Calculated properties

amorphous InGaZnO4 of low density (5.24 g/cm³), O atom (bonded to 3 In and 1 Zn; 3.27 Å from the defect) at an O vacancy holding one H (charge -1; as H on metal; the missing O was bonded to 2 In and 1 Ga; nearest metals Ga at 1.8 Å, In at 2.2 Å, In at 2.5 Å, Ga at 3.2 Å and In at 3.5 Å)
functional: HSE06 on r2SCAN geometries
remark: such values missed their lab check; a learned potential made the glass; metals trap two of the electrons, and in HSE06 such forms are almost never as stable as charge +1; includes a lasting rearrangement of the glass
¹⁷O quadrupolar coupling constant C_Q: -0.92 MHz

amorphous 2:1:1 indium-gallium-zinc oxide, O atom (bonded to 4 In; 2.82 Å from the defect) at an O vacancy holding two H (charge 0; as two H on metals; the missing O was bonded to 2 In and 2 Zn; nearest metals Zn at 2.0 Å, In at 2.1 Å, In at 2.2 Å, Zn at 2.5 Å and Zn at 3.4 Å)
functional: r2SCAN
remark: such values missed their lab check; a learned potential made the glass
¹⁷O quadrupolar coupling constant C_Q: 2.27 MHz
asymmetry η_Q of the quadrupole coupling tensor: 0.59

amorphous In-Ga-Zn oxide (In:Ga:Zn = 3:2:1), O atom (neighbours Ga at 1.84 Å (which has 4 O), Zn at 1.96 Å (4 O), In at 2.04 Å (4 O); 2.72 Å from the defect) at an O vacancy (charge +2; the missing O was bonded to 2 In and 1 Zn; nearest metals In at 2.3 Å, In at 2.6 Å, Zn at 2.8 Å, Ga at 2.9 Å and Ga at 3.4 Å)
functional: HSE06 on r2SCAN geometries
remark: such values missed their lab check; a learned potential made the glass
¹⁷O quadrupolar coupling constant C_Q: 4.43 MHz
asymmetry η_Q of the quadrupole coupling tensor: 0.62

amorphous 1:1:2 indium-gallium-zinc oxide, O atom (bonded to 2 In and 2 Zn; 3.99 Å from the defect) at interstitial H (charge +1; as a hydroxyl; nearest metals Ga at 2.4 Å, Zn at 2.5 Å, Ga at 3.2 Å, In at 3.3 Å and In at 3.6 Å)
functional: r2SCAN
remark: such values missed their lab check; a learned potential made the glass
¹⁷O quadrupolar coupling constant C_Q: 2.22 MHz
asymmetry η_Q of the quadrupole coupling tensor: 0.67